Simulation summary

At the HSE06 with spin–orbit coupling level, LaTe₃ in Cmcm, orthorhombic shows a Seebeck coefficient α at 300 K without doping of 0 μV/K, a Seebeck coefficient α at 600 K without doping of 0 μV/K and a Seebeck coefficient α at 900 K without doping of -1 μV/K.
At the r2SCAN with spin–orbit coupling level, ZnPd₈Ni₂ in C2/m, monoclinic shows an orbital contribution to the Ni magnetic moment with spins oriented along [0.06 0 1] of 0.082 μB.
According to r2SCAN with spin–orbit coupling, Ag₂YGdO₄ in P-3m1, trigonal has a magnetic anisotropy constant K of 0.19 MJ/m³ and a magnetic anisotropy ΔE of 0.16 meV per magnetic atom.
According to r2SCAN, Hg₂NaO₂I in P6₂22, hexagonal has a Vzz at the Hg nucleus of -60.0 ×10²¹ V/m² and a Hg quadrupolar asymmetry parameter ηQ of 0.06.
At the r2SCAN with HSE06 band edges level, the ZnO(000-1)/Ag₃In interface (remark: this method failed its lab check) shows a Schottky barrier height for electrons of 0.43 eV and a Schottky barrier height for holes of 2.07 eV.
According to r2SCAN+U, HgMnSe₂O₈ in C2/m, monoclinic has a Vzz at the Hg nucleus of -30.4 ×10²¹ V/m², a Hg quadrupolar asymmetry parameter ηQ of 0.34, an unsigned quadrupole coupling constant (QCC) of Hg of 284 MHz and a highest ν_NQR(Hg) of 145 MHz.
At the r2SCAN level, Pt₂SrGe in Pnma, orthorhombic shows a Vzz at the Pt nucleus of 19.6 ×10²¹ V/m² and a Pt quadrupolar asymmetry parameter ηQ of 0.92.
According to r2SCAN, BaCa2Y in P4/mmm has a total density of states (TDOS) at EF of 0.77 per eV per atom and a bare linear specific-heat coefficient γb of 7.28 mJ/(mol K²).
At the r2SCAN with HSE06 band edges level, the In₂AsP(001)/TiSi interface (remark: this method failed a lab check: a barrier's change between two contacts on one III–V crystal; this method failed a lab check: a barrier's change between two nitrides or other such compounds on Si or Ge) shows a Schottky barrier height for electrons of 0.02 eV and a Schottky barrier height for holes of 0.73 eV.
According to r2SCAN with spin–orbit coupling, MoCrAlO₆ in P4₂nm, tetragonal has a magnetic anisotropy constant K of -0.071 MJ/m³ and a magnetic anisotropy ΔE of -0.040 meV per magnetic atom.
According to r2SCAN, SnNi₇P₂ in I4/mmm, tetragonal (remark: metallic, and in good metals electrons carry most of the heat) has a bulk modulus divided by modulus of rigidity of 2.64, a longitudinal wave speed cL of 5.97 km s⁻¹, a shear-wave speed cs of 2.99 km s⁻¹, an average sound speed v_avg of 3.36 km s⁻¹, a Debye temperature of 436 K and a minimum lattice thermal conductivity of 1.3 W/mK.
According to r2SCAN, YbMn4Al8 in I4/mmm (remark: With all its spins parallel, the crystal lies 24 meV per spin above this order in r2SCAN, which is far less than in the model. So its spins don't follow the model, and none of these values can be relied on) has a critical temperature for antiferromagnetic order of 461 K, a mean-field transition temperature TMF of 776 K, a θCW of -731 K, a magnon energy bandwidth of 269 meV, a spin-wave velocity vsw (maximum) of 96 km s⁻¹ and a lowest spin-wave speed c_min of 35 km s⁻¹.
According to DD-RSH-CAM, a Va_Na center in Ga₂Na₂GeO₆ in C2/m, monoclinic (remark: further charges may be stable) has a charge-state transition level (+/0) referenced to the VBM of 1.87 eV and a charge-state transition level (+/0) under the CBM of 5.30 eV.
At the r2SCAN level, Mn₂LaSi in R3m, rhombohedral shows a critical temperature for antiferromagnetic order of 1060 K, a mean-field transition temperature TMF of 2110 K, a magnon energy bandwidth of 318 meV and a spin-wave velocity vsw (maximum) of 73 km s⁻¹.
At the r2SCAN level, Sn₄In₃AuBa₂ in P-4m2, tetragonal shows an unsigned quadrupole coupling constant (QCC) of Au of 69.9 MHz and a highest ν_NQR(Au) of 34.9 MHz.
According to r2SCAN+rVV10 with HSE06 band edges, Mn on Sc's site in Rb2YScTe4 in P2/m (in the growth that favours it most) has a defect formation energy at mid-gap of 0.46 eV.
According to r2SCAN, In₅Ir in I4/mcm, tetragonal has a Vzz at the Ir nucleus of -1.77 ×10²¹ V/m², an Ir quadrupolar asymmetry parameter ηQ of 0.00, an unsigned quadrupole coupling constant (QCC) of Ir of 34.9 MHz and a highest ν_NQR(Ir) of 17.5 MHz.
At the r2SCAN+rVV10 level, RhY₄Br₅ in C2/m, monoclinic shows a Vzz at the Rh nucleus of -9.40 ×10²¹ V/m² and a Rh quadrupolar asymmetry parameter ηQ of 0.78.
At the r2SCAN level, the 189Os Mössbauer spectrum of Na₂OsO₇ in P2₁, monoclinic shows an Os quadrupole coupling constant of -32.50 mm/s, a Vzz at the Os nucleus of -45.6 ×10²¹ V/m² and an Os quadrupolar asymmetry parameter ηQ of 0.56.
According to r2SCAN with spin–orbit coupling, CrZnTeO₆ in P-31c, trigonal has a μ_orb of Cr (spins ∥ [043]) of -0.031 μB.
At the r2SCAN with spin–orbit coupling level, CrAcPoO₆ in P-31c, trigonal shows a magnetic anisotropy constant K of 0.11 MJ/m³ and a magnetic anisotropy ΔE of 0.088 meV per magnetic atom.
At the r2SCAN with HSE06 band edges level, interstitial N in CuAu-ordered GaAlN2 in P-4m2 (remark: further charges may be stable) shows a charge-state transition level (3+/2+) referenced to the VBM of 0.05 eV and a charge-state transition level (3+/2+) under the CBM of 4.11 eV.
According to r2SCAN+rVV10 with HSE06 band edges, Fm-3m PbS(100) on Fm-3m NaI(100) (remark: this method missed its lab check) has a conduction-band offset (PbS minus NaI) of -2.14 eV.
According to r2SCAN, the 193Ir Mössbauer spectrum of IrAcH₄ in C2/c, monoclinic has an electric quadrupole splitting at the iridium nucleus of 12.59 mm/s, a Vzz at the Ir nucleus of 81.6 ×10²¹ V/m² and an Ir quadrupolar asymmetry parameter ηQ of 0.05.
According to r2SCAN with spin–orbit coupling, Rh₃MnNb₂ in Cmmm, orthorhombic has a Mn orbital magnetic moment (spin quantization axis along c) of 0.011 μB, a niobium orbital moment m_orb for S ∥ a of -0.008 μB and a manganese orbital moment m_orb for S ∥ a of 0.013 μB.
According to r2SCAN, IrCo₂ScB in P4/mmm, tetragonal has a Co quadrupolar asymmetry parameter ηQ of 0.19.
According to r2SCAN with HSE06 band edges, a Mg_Sc center in ScCoSm₂O₆ in P2₁/c, monoclinic (in the growth that favours it most) (remark: further charges may be stable) has a defect formation energy at mid-gap of -0.43 eV.
According to r2SCAN, GaIr₂Sc in P4/mmm, tetragonal has an unsigned quadrupole coupling constant (QCC) of Ir of 288 MHz and a highest ν_NQR(Ir) of 144 MHz.
At the r2SCAN level, AuCuYSi₂ in I-4m2, tetragonal shows a Vzz at the Au nucleus of -10.8 ×10²¹ V/m², an Au quadrupolar asymmetry parameter ηQ of 0.00, an unsigned quadrupole coupling constant (QCC) of Au of 142 MHz, a highest ν_NQR(Au) of 71.1 MHz, a Vzz at the Si nucleus of -0.86 ×10²¹ V/m² and a Si quadrupolar asymmetry parameter ηQ of 0.42.
At the r2SCAN+rVV10 level, the 197Au Mössbauer spectrum of Au₂K₈O₃ in C2/m, monoclinic shows an electric quadrupole splitting at the gold nucleus of 0.25 mm/s, a Vzz at the Au nucleus of 2.11 ×10²¹ V/m² and an Au quadrupolar asymmetry parameter ηQ of 0.89.
At the r2SCAN level, PtSc₂Si₃ in Fmmm, orthorhombic shows an energy of the lowest-lying plasmon of 15.36 eV and an energy width ΔE of the hyperbolic window of 0.00 eV.
According to r2SCAN, Au₄Ag₅Pd₂ in P2/m, monoclinic has a Pd quadrupolar asymmetry parameter ηQ of 0.27.